Simulation summary

compound	system	theory	remark	result
amorphous SiO$_2$ containing 1.4 free OH per nm²	reaction Si(OCH3)2* + CH3OH(g) → Si(OCH3)3* + H* (on O) at a top Si atom (originally bonded to 4 O), periodic surface cell, 1.45 nm² in area	ωB97M-V//r2SCAN+rVV10	not checked against measurements; a state may be metastable; another Si also takes a fifth neighbour, which the equation doesn't show; one patch of a glass that a learned potential made; the site is in a strained three-membered ring; the surface is metastable, as it has a lower form	reaction energy of the ligand's uptake -0.93 eV
hydroxyl-covered m-HfO$_2$($\bar{1}$11) with terminal OH at 2.3/nm², bridging OH at 2.3/nm² and H$_2$O at 2.3/nm²	C atom (bonded to O and 2 C; one of 2 alike) of intact adsorbed acetylacetone (enol), 0.76 nm⁻² coverage	r2SCAN ΔSCF on r2SCAN+rVV10 geometries	not checked against measurements; at best metastable, as a reacted form is lower; less sure, as electrons probably drifted into a level that the hole pulls down	core-level C 1s binding-energy shift (relative to C bonded to O and 2 C in gaseous Hacac, C-O 1.25 Å, C-C 1.43 to 1.50 Å) -0.09 eV; final-state (screening) part of the C 1s shift (relative to C bonded to O and 2 C in gaseous Hacac, C-O 1.25 Å, C-C 1.43 to 1.50 Å) -1.45 eV